DFT results

SnSc₂O₅, slab cut parallel to the (001) plane, ≈10-Å-thick layer with the outermost O substituted by S, indices in the ordered crystal's lattice basis
functional: DFT (PBEsol)
conduction band minimum below the vacuum level: 5.7 eV

SnZrBa₂O₆ (P4/mmm, tetragonal), N_O defect (next to 2 Zr), sublattice concentration 1/24
functional: DFT (PBEsol)
total spin magnetic moment of the cell: 1 μ_B
maximum local spin moment: 0.471 μ_B

ordered Ga₀.₇₅Al₀.₂₅As (P-4m2, tetragonal), neutral V_Ga defect (site 1 of 2), +1% biaxial (001) strain, 32-atom supercell, elemental reference states
functional: DFT-LDA
remark: doubtful: it includes the strain energy of another functional's geometry
ΔE_f: 3.5 eV

GaSe, Te_Se defect in a sheet, sublattice concentration 1/18
functional: HSE06@PBE
remark: doubtful
ionization potential (IP): 6.1 eV

ordered TiSi₀.₅Ge₀.₅ (C2/m, monoclinic), (010) surface plane, 9.1 Å slab
functional: r2SCAN+rVV10
remark: doubtful: it includes the strain energy of another functional's geometry
γ_surf: 1.9 J m-2

Ti₂SrBaO₆ (Pm, monoclinic)
functional: SCAN
calculated maximum gap around the Fermi energy: 2.422 eV
calculated energy separation between the highest filled and lowest empty states: 2.422 eV
experimental value: Ba0.5Sr0.5TiO3 (alloy, Pm-3m): optical gap = 3.96 eV (film)

Mo₃WS₄Te₄ (P3m1, trigonal), Se_S defect (site 3 of 4), sublattice concentration 1/16
functional: r2SCAN+rVV10
substitution energy: 0.3 eV

Sn₃ZrSe₈ (P-3m1, trigonal)
functional: PBE+D3(BJ)
a-axis length: 7.637 Å
lattice parameter c: 5.997 Å

TaWS₃Se (P3m1, trigonal), neutral V_W defect, supercell of 24 atoms
functional: DFT (PBE)
D(E) averaged from about 0.4 eV below to about 0.4 eV above E_F: 0.607 states/eV per atom

Ta₃B₂ (P4/mbm, tetragonal), (100) surface plane, 12.4 Å slab
functional: DFT (PBE)
γ_surf: 3.3 J m-2

NbTaY₂O₈ (C2, monoclinic), P_O defect (site 2 of 4), 6.25% P-doped
functional: DFT (r2SCAN)
calculated maximum gap around the Fermi energy: 1.238 eV
calculated energy separation between the highest filled and lowest empty states: 1.093 eV

AlIn₂Cu₃O₆ (C2/m, monoclinic), neutral V_O defect (next to 1 Al and 1 Cu), supercell of 36 atoms
functional: PBE+D3
calculated maximum gap around the Fermi energy: 1.250 eV
calculated energy separation between the highest filled and lowest empty states: 1.250 eV

AlGaCu₂O₄ (P-3m1, trigonal), neutral Cu_Ga defect, -1.2% biaxial (0001) strain, 32-atom supercell, elemental reference states
functional: MACE-MPA-0 (machine-learned potential)
ΔE_f: 3.4 eV

ordered Sc₀.₅In₀.₅N (Pmmn, orthorhombic)
functional: DFT (PBE)
⟨ε_∞⟩: 8.906

wurtzite MgO (P63mc), N substituting for O, 6.25% N
functional: DFT (PBE)
calculated maximum gap around the Fermi energy: 2.062 eV
calculated energy separation between the highest filled and lowest empty states: 0.612 eV
experimental value: undoped MgO (rock salt, Fm-3m): band gap = 7.7 eV

TaMoS2Te2 (P3m1), P substituting for S (next to 3 Mo), 1 in 8
functional: PBE+D3(BJ)
remark: doubtful: the cells may differ in a second way, such as a distortion that only some of them made, so their differences needn't come from the stated change
D(E) averaged from about 0.4 eV below to about 0.4 eV above E_F: 0.477 states/eV per atom